Computed values

Task: estimate the r²SCAN result for He_i migration in hexagonal tantalum(III) nitride (P-6m2, No. 187) (at the top of the highest barrier on the 3D diffusion pathway, 2 Ta and 3 N neighboring He).
Answer: shortest helium-tantalum distance 1.65 Å, shortest helium-nitrogen distance 1.66 Å, distance between the He atom and the closest N site of the perfect lattice 1.08 Å and He hop length 2.94 Å